formula  space group  method  result
NbTa₁₄Zr  Cmmm  r2SCAN meta-GGA  wavelength (dip in reflectance) 540 nm; reflectance (dip in reflectance) 35 %
AuNb₂TiN  P4/mmm  r2SCAN meta-GGA  sizes of spin moments (with spin-orbit coupling, Ti) 0.31 μB
La₈C₃NCl₄  R3̄m  r2SCAN meta-GGA  interband ε2 (3 eV) 3.9; interband ε2 (5 eV) 5.1
Pt₂NiMgO₆  Cmmm  r2SCAN+U shifted to the HSE06 gap  refractive index at 589 nm (along a) 2.66; refractive index at 589 nm (along b) 2.76; refractive index at 589 nm (along c) 2.84
Mn₅LaSr₄O₁₃  P2/m  r2SCAN+U  mean Bader charge (Sr) 1.60 e; mean Bader charge (La) 2.16 e; mean Bader charge (Mn) 1.74 e; mean Bader charge (O) -1.33 e
Y₂PbO₅  Pbam  r2SCAN meta-GGA  hole mass (along a) 2.9 m_e; hole mass (along b) 3.6 m_e; hole mass (along c) 3.7 m_e
MoLiNa₂Cl₆  R3  r2SCAN+U  electron mass (in the ab plane) 6.4 m_e; electron mass (along c) 2.5 m_e
TiBi₂O₅  Cmcm  r2SCAN meta-GGA  hole mass (along c) 0.81 m_e; hole mass (along a) 0.96 m_e; hole mass (along b) 1.8 m_e
Pd₄TiZrHfP₄  Pm  r2SCAN meta-GGA  mean Bader charge (Hf) 1.83 e; mean Bader charge (Zr) 1.70 e; mean Bader charge (Ti) 1.52 e; mean Bader charge (Pd) -0.38 e; mean Bader charge (P) -0.89 e
Al₂ZnAgSr  Imm2  r2SCAN meta-GGA  colour CIELAB (L*) 80; colour CIELAB (a*) 4; colour CIELAB (b*) 5; colour CIELAB (C*) 6
Ca2ZrPt3Ge4  P-4m2  r2SCAN meta-GGA  field gradient Vzz (Ca) 1.22 ×10²¹ V/m²; field gradient's asymmetry (Ca) 0.55; quadrupole coupling size (Ca) 1.21 MHz; highest NQR line (Ca) 0.250 MHz; field gradient Vzz (Zr) 2.46 ×10²¹ V/m²; field gradient's asymmetry (Zr) 0.00
Bi₄Sc₂Sr₃  C2/m  r2SCAN+rVV10  volume 35.1 Å³/atom
CoCu₂LaRa₂O₇  Pmmm  r2SCAN+U  density 7.82 g/cm³; formation energy with spin-orbit coupling -2.074 eV/atom
Ag₂PS₅  Cm  r2SCAN+rVV10  shear modulus 11.4 GPa; Young's modulus 29.2 GPa; Poisson ratio 0.28; density 3.85 g/cm³; hydrostatic bulk modulus 13.9 GPa; universal anisotropy index 4.5
ReTaSi  Ima2  r2SCAN meta-GGA  bulk modulus 274 GPa
BaC₄O₄  I4/mcm  r2SCAN shifted to the HSE06 gap  onset of direct absorption at 1 per μm 4.28 eV; theoretical onset above band gap 0.13 eV; onset of direct absorption at 10 per μm 4.71 eV; direct absorption at 589 nm 0.00 per μm; efficiency of an ideal solar cell 0.5 μm thick by direct absorption 0.0 %
LaAg3Au  P21/m  r2SCAN meta-GGA  elastic constant (C11) 106 GPa; elastic constant (C12) 65.2 GPa; elastic constant (C13) 85.6 GPa; elastic constant (C22) 113 GPa; elastic constant (C23) 64.6 GPa; elastic constant (C33) 105 GPa
TaEuNaKO₅  P4/nmm  r2SCAN meta-GGA  largest spin moment within a sphere 6.03 μB
VNbO₄  C2/m  r2SCAN+U  electrons per atom (filled shells, Nb 4d) 2.5; band centre from the valence band top (filled shells, Nb 4d) -5.36 eV; electrons per atom (filled shells, V 3d) 3.1; band centre from the valence band top (filled shells, V 3d) -2.35 eV; electrons per atom (filled shells, O 2p) 4.9; band centre from the valence band top (filled shells, O 2p) -4.22 eV
CuAg₄Te₃Se₈  C2/m  r2SCAN meta-GGA  states at the Fermi level 0.50 per eV per atom
C₁₆H₁₂N₂S₂  P2₁/m  r2SCAN+rVV10  gap slope with pressure -53.8 meV/GPa; theoretical gap slope with log volume 0.75 eV; theoretical least direct gap slope with log volume 0.75 eV; hydrostatic bulk modulus 13.8 GPa
ZnBaF₄  Pnma  r2SCAN meta-GGA  distance to the next valence band 0.00 eV
Zr₄PS₅  C2/m  r2SCAN meta-GGA  plasma frequency 3.20 eV; rms Fermi velocity 4.56 ×10⁵ m/s; resistivity times mean free path 23.9 ×10⁻¹⁶ Ω m²; lowest plasma frequency 1.85 eV; highest plasma frequency 3.82 eV; resistivity times mean free path along best axis 14.8 ×10⁻¹⁶ Ω m²
Pd₇LaP₂  I4/mmm  r2SCAN meta-GGA  field gradient Vzz (La) -6.19 ×10²¹ V/m²; field gradient's asymmetry (La) 0.00; quadrupole coupling size (La) 30.8 MHz; highest NQR line (La) 6.61 MHz; field gradient Vzz (P) 1.64 ×10²¹ V/m²; field gradient's asymmetry (P) 0.00
Tl3Ge2Cl7  I4/mmm  r2SCAN+rVV10  electron density of states mass 1.3 m_e; effective density of conduction states at 300 K 3.5e+19 per cm³; distance to the next conduction band 0.00 eV; hole mass 0.18 m_e; hole density of states mass 0.48 m_e; effective density of valence states at 300 K 8.4e+18 per cm³
CsFePO₄·6H₂O  Imm2  r2SCAN+U shifted to the HSE06 gap  refractive index at 589 nm (along a) 1.54; refractive index at 589 nm (along b) 1.55; refractive index at 589 nm (along c) 1.55
Pt₃ZnO₈  R3̄m  r2SCAN+rVV10  absorption of a small sphere in water (400 to 700 nm) 6.1 μm²/μm³; absorption of a small sphere in water (700 to 1350 nm) 7.0 μm²/μm³
Sn₂MgCa₃  Ibam  r2SCAN meta-GGA  energy above hull 74 meV/atom; cohesive energy 3.05 eV/atom; density 3.46 g/cm³; formation energy with spin-orbit coupling -0.635 eV/atom
GaBa₃Ge₃  Imm2  r2SCAN meta-GGA  permittivity at 633 nm (ε1) 9.0; permittivity at 633 nm (ε2) 11
NaNpOsO6  P-31c  HSE06 hybrid DFT  theoretical band gap 1.89 eV
ScNa₃K₃Br₈  R3̄m  r2SCAN+rVV10  electron mass (in the ab plane) 10 m_e; electron mass (along c) 8.2 m_e
dhcp Al  -  r2SCAN meta-GGA  nearest neighbours (Al–Al) 2.82 Å